DFT-HSE06 predicts that As on Si's site next to interstitial N in 4H-SiC [P63mc] (4H polytype, charge +1, spin 1/2, on the quasi-cubic site of Si, about C1 symmetry, nucleus: N with 1 C at 1.35 Å and 2 Si at 1.70 to 1.72 Å, part of the defect, 1.35 Å from the atom with the most spin) has a ¹⁴N principal hyperfine coupling constant (smallest in magnitude) of -7.11 MHz, a ¹⁴N principal hyperfine coupling constant (middle by magnitude) of -7.44 MHz, an A(¹⁴N) principal value (largest in magnitude) of 7.87 MHz and a core spin-polarisation contribution to the ¹⁴N Fermi contact term of -3.96 MHz.
rev-vdW-DF2 gives a layer of adsorbed CH3 on Si-terminated TiSi(210) (lattice parameters b < c < a) (periodic surface cell of 0.97 square nanometres) a work function at a coverage of 1.0 per nm² of 4.16 eV, an adsorbate Bader charge, averaged over the adlayer, at 1.0 adsorbates/nm² of -0.70 e, a work function at a coverage of 2.1 per nm² of 3.79 eV, an adsorbate Bader charge, averaged over the adlayer, at 2.1 adsorbates/nm² of -0.72 e, a work function at a coverage of 4.1 per nm² of 3.57 eV and an adsorbate Bader charge, averaged over the adlayer, at 4.1 adsorbates/nm² of -0.67 e.
ωB97M-V//r2SCAN+rVV10 with a CCSD(T) cluster correction predicts that the etch step (*O)2SiF2 + HF(g) + HF(g) → (*O)SiF3 + *OH + HF(g) (HF breaking the Si-O back bond, with a second HF as the proton's relay; once the site has reacted with 1 HF) on a-SiO2 surface, OH coverage 4.1 nm⁻² (Si site with initial d(Si–F) = 1.57, 1.58 Å and d(Si–O) = 1.59, 1.61 Å, 1.45 nm² supercell) (remark: not checked against measurements; one patch of a glass that a learned potential made; one site of one small amorphous model; the surface is metastable, as it has a lower form) has a ΔEco-ads of the two molecules prior to reaction (negative means binding) of -1.16 eV, a reaction energy at infinite separation of both reactants and products of -0.59 eV, a reaction energy before product desorption, relative to the separated reactants of -1.08 eV and a desorption energy of the gaseous reaction product of 0.48 eV.
CCSD(T)//ωB97X-D3(BJ) predicts that the gas-phase ion-pair formation e⁻ + isoprene → CH3C(CH2)CCH2⁺ + H⁻ + e⁻ (parent molecule: 2-methyl-1,3-butadiene) (remark: not checked against measurements) has a thermochemical onset at 0 K of 10.95 eV.
transition-state theory on r2SCAN+rVV10 gives tricarbonyl(cycloheptatriene)molybdenum adsorbed on a full inhibitor layer of butanethiol (bound by BuSH → C4H9S* + ½ H2; 5.9 per nm²) on clean (110) surface of molybdenum (surface cell area 1.54 nm², p = 10 Pa) (remark: not checked against measurements; with estimated vibrations) a log₁₀ of the equilibrium fractional surface coverage of the undissociated molecule at 250 °C, reactions excluded of -10.2.
DFT-r2SCAN predicts that Zn-decorated Σ7 (21-30)[0001] STGB of HCP Ru (taking the place of ruthenium atoms, 3.28 solute atoms per square nanometre) has a d_min(Zn-Ru) of 2.69 angstrom, a Q_Bader of solute Zn of 0.39 e and a GB expansion along the plane normal, referenced to the clean GB of 0.06 angstrom.
HSE06 + Boltzmann transport with a constant mean free path predicts that HfPtAl [P-62m] (r2SCAN structure) (remark: the same calculation in r2SCAN missed its lab check; so anisotropic that a polycrystal's value can lie far from the mean) has an apparent carrier conc. n_Hall at 295 K (from magnitude of avg. RH) of 1.12 ×10²² cm⁻³ and a Hall mobility at 295 K divided by the mean free path in nm of 3.50 cm²/(V s).
PBE0-D3(BJ)//ωB97X-D3(BJ) predicts that the gas-phase dissociative electron attachment e⁻ + Ir(acac)3 → Ir(acac)2⁻ + acac (acac: acetylacetonato) (remark: not checked against measurements) has a thermochemical onset at 0 K of 2.22 eV.
PBE0-D3(BJ) on r2SCAN+rVV10 geometries predicts that the reaction Ti-O + NH3 → Ti-NH2 + H-O of one molecule with one Ti-O bond in amorphous TiO2 (at one 1.92 Å bond picked as typical, with the attacked Ti bonded to 6 O, and the leaving O to 3 Ti at angles of 97° and 155° to the bond) (remark: a learned potential made the glass) has a theoretical Γ-point band gap of the cell before the molecule is introduced of 4.96 eV and a theoretical Γ-point band gap of the supercell in the pre-reaction complex of 4.72 eV.
r2SCAN with HSE06 band edges gives an oxygen interstitial defect in α-silicon nitride [P31c, no. 159] (remark: a lower state may be missing; the host's gap may be too narrow) a (0/+1) CTL above the VBM of 1.02 eV, a (0/+1) CTL below the CBM of 5.11 eV, a (-2/0) CTL above the VBM of 2.65 eV and a (-2/0) CTL below the CBM of 3.48 eV.
r2SCAN+rVV10 predicts that the P21/c monoclinic phase of ZrO2 with Zn dopants at 9.38% of cation sites and charge-neutralizing O vacancies at 4.69% of sites (σ = 0, single SQS configuration, Zr29Zn3O61) (remark: not checked against measurements) has a Hill average of the bulk modulus, KH of 180 GPa and a Hill-averaged shear modulus of 78 GPa.
transition-state theory on rev-vdW-DF2//r2SCAN+rVV10 (no better than guessing on published processes) predicts that the initial uptake of tricarbonyl(trimethylenemethane)ruthenium after the inhibitor (dimethylamino)trimethylsilane (100 Pa; a layer with a one-molecule gap in each cell wherever it stays) on non-crystalline WO3 bearing 4.1 surface OH per nm² to mimic the native oxide of W metal in comparison with non-crystalline SiO2 bearing 4.1 surface OH per nm² (precursor partial pressure 10 Pa) (remark: this method missed its lab check on sticking probabilities; first steps on ideal surfaces, not a film's selectivity; one patch of a glass that a learned potential made; the limits are for a further step that takes 1 s or no time; the reference surface relaxed to a lower form; the slab has a lower form; this approach missed its lab check on selectivity; uptake on SiO2 is rough; uptake on oxidised W is rough) has a lower bound of log10 of the oxidized-W-to-SiO2 uptake-rate ratio at 250 °C of 1.7 and a log10 of the oxidized-W/SiO2 uptake rate ratio, upper limit, at 250 °C of 4.2.